{"formula": "adatom on Ir(111)", "case": "A = 1.59 nm² per surface cell", "xc": "r²SCAN+rVV10", "work function [eV]": 5.13}
{"formula": "OH-covered Si-terminated C54-TiSi₂(111)", "case": "lateral cell area: 1.36 nm²", "xc": "rev-vdW-DF2", "remark": "the surface itself rearranges; may be far too high, as forms that rebuild the surface were set aside", "work function (8.8 per nm²) [eV]": 3.46, "mean Bader charge per adsorbate (8.8 per nm²) [e]": -0.82, "work function (11.0 per nm²) [eV]": 3.71, "mean Bader charge per adsorbate (11.0 per nm²) [e]": -0.81, "work function (13.2 per nm²) [eV]": 4.01, "mean Bader charge per adsorbate (13.2 per nm²) [e]": -0.81}
{"formula": "adlayer of acac on Al-terminated RuAl(100)", "case": "1.07 nm² cell, acac: acetylacetonate", "xc": "rev-vdW-DF2", "remark": "lies above a mixture of thinner and denser layers in rev-vdW-DF2", "work function (1.9 per nm²) [eV]": 2.71, "mean Bader charge per adsorbate (1.9 per nm²) [e]": -1.14}
{"formula": "CH/CoSi₂(111) adlayer system with Si termination", "case": "lateral cell area: 1.12 nm²", "xc": "rev-vdW-DF2", "remark": "the surface itself rearranges", "work function (8.1 per nm²) [eV]": 4.27, "mean Bader charge per adsorbate (8.1 per nm²) [e]": -1.53, "work function (9.9 per nm²) [eV]": 4.08, "mean Bader charge per adsorbate (9.9 per nm²) [e]": -1.55, "work function (10.8 per nm²) [eV]": 4.06, "mean Bader charge per adsorbate (10.8 per nm²) [e]": -1.58}